Simulation summary

interstitial Cl impurity in the subsurface of Ru(10-15) (stepped), Cl coverage of 1.0 atoms/nm², most favorable site 2.15 to 4.3 Å beneath the surface / rev-vdW-DF2 (remark: metastable, as a structure with a displaced host atom lies over 1 eV lower) / Δz of Cl from the topmost clean-surface atoms (positive outward): -4.98 Å / shortest Cl–Ru distance: 2.06 Å / q_Bader(Cl): -0.45 e
Cl_ad on CoSi(100) (mixed Co/Si termination), 1.3 × 10¹⁴ Cl atoms/cm², lowest-energy position / rev-vdW-DF2 / Δz of Cl from the topmost clean-surface atoms (positive outward): 1.99 Å / shortest Cl–Si distance: 2.24 Å / shortest Cl–Co distance: 2.38 Å / q_Bader(Cl): -0.64 e
Cl adatom on W(100), 1.2 × 10¹⁴ Cl atoms/cm², lowest-energy position / rev-vdW-DF2 / Δz of Cl from the topmost clean-surface atoms (positive outward): 2.12 Å / shortest Cl–W distance: 2.49 Å / q_Bader(Cl): -0.60 e